DFT results

DFT (LDA) gives Ni₂Fe (Cmmm, #65) a density of electronic states g(E) within roughly 0.4 eV on either side of the Fermi level of 0.954 states/eV per atom, a spin polarization ratio near the Fermi energy of -57.77 % and a maximum site-projected spin moment of 2.676 μB.
BLYP gives PdCo₃Si₈ (Cmmm, #65) (cell parameters taken from Co₃NiSi₈) a density of electronic states g(E) within roughly 0.4 eV on either side of the Fermi level of 0.256 states/eV per atom.
PBE+D3(BJ) gives Sn2Mo2S7Se (P3m1) (+1% uniaxial strain along [11-20]) a density of electronic states g(E) within roughly 0.4 eV on either side of the Fermi level of 0.189 states/eV per atom, a strain energy E_s of 0.831 meV/atom and an applied uniaxial stress (σ > 0 for tension) of 1.395 GPa.
DFT-r2SCAN gives Mo₂WTaS₈ (Pmm2, #25) (under uniaxial strain of +3.6% in the [100] direction) a density of electronic states g(E) within roughly 0.4 eV on either side of the Fermi level of 0.211 states/eV per atom.